Calculated properties

According to HSEsol, V₂La₂SrBaO₈ [Amm2] (remark: doubtful: it includes the strain energy of another functional's geometry) has a ΔH_mix relative to SrLaVO₄ (Cmcm) and BaLaVO₄ (Cmcm) of 3.400 meV atom⁻¹.